Simulation summary

monoclinic hafnia, Zr atom occupying a Hf lattice site neighboring interstitial N, +2 charge state, S = 1/2, symmetry close to C1 by HSE => total spin-up minus spin-down population of the Hf atoms 0.02 electrons, total spin-up minus spin-down population of the N atoms 0.68 electrons, total spin-up minus spin-down population of the O atoms 0.31 electrons, total spin-up minus spin-down population of the Zr atoms -0.01 electrons